crystal  space group  system  theory  remark  result
ZnMg₅Sb₄  P3m1  temperature: 300, bands: hse06, carriers: electrons, doping: 19  strained cells' stresses (r2SCAN)  -  longitudinal elastic constant supplied to AMSET 77 GPa
AlZnPt₂GeSi  Pnma  -  r2SCAN  -  hyperbolic window width ΔE 0.00 eV; C* 25; L* 80; colour coordinate a* 9; color coordinate b* 23; plasma energy (minimum over polarisation directions) 5.28 eV
VZr₁₁O₂₄  P1  -  HSE06, on the structure from r2SCAN+U, of the electrons alone, at long wavelengths  -  double refraction 0.063; refractive index (RI) 2.144
WV₃  Fm3̄m  -  r2SCAN  -  largest atomic magnetic moment 0.96 μB; magnetisation μ_0M 0.00 T; absolute spin polarisation at the Fermi level 0.00 %; magnetic energy difference ΔE = E_other − E_FM (lowest-energy other order) -15 meV per magnetic atom
Ni₂Tl₂O₇  Imma  -  derived from AMSET without the carriers' screening of phonons (r2SCAN's bands fitted to HSE06's, with spin-orbit coupling), and from the phonons' Boltzmann equation (r2SCAN+U)  -  ZT_max (n-type, T = 900 K, κ_ph scaled from 300 K) 0.46
PdSr₄H₃O₃  I4mm  -  r2SCAN+rVV10  -  ΔE_f -1.83 eV per atom
YCa₂C₆  C2/m  -  r2SCAN  -  ΔE_f -0.21 eV per atom
SiO₄S  Pna2₁  -  r2SCAN+rVV10  -  ΔE_f -1.97 eV per atom
(213̄0) BiPb₃InHg surface  P6̄  -  LDA  -  surface formation energy 0.44 J m-2
La3Bi2Te3  P4/nmm  spin-orbit: if heavy  Ziman's formula (on r2SCAN's electron-phonon coupling, with PBEsol's spin-orbit correction)  -  r2SCAN phonon-limited temperature coefficient of resistivity α at 300 K with any correction for spin-orbit coupling 0.342 % per K
BaSrV2O6  P4/mmm  double counting: following, bands: r2scan, kelvin: 600  r2SCAN+DMFT at 600 K, paramagnetic, with an assumed rate for phonons  with mostly assumed scattering  DMFT-calculated specific electrical resistance at 600 K 78 μΩ-cm
Bi₃Y₂Te  P4mm  -  r2SCAN  -  ΔE_f -0.85 eV per atom
Bi₂Au₂Cu₄Pd₂MgCa  Cm  -  r2SCAN  -  ρ 10.51 g/cm3; formation energy with respect to competing phases 140 meV per atom; E_coh 3.50 eV per atom; DOS at E_F 0.243 per eV per atom
TiZr₃Sr₈Ge₄O₂₄  Pm3̄m  -  r2SCAN  -  magnetic moment per atom 0.00 μB/atom
(112̄0) Ga₈Sr₄Ge₁₅ surface  R3  -  r2SCAN+rVV10  may be polar  surface formation energy 0.97 J m-2
CuO  Pbam  -  r2SCAN+U  -  magnetic moment per atom 0.00 μB/atom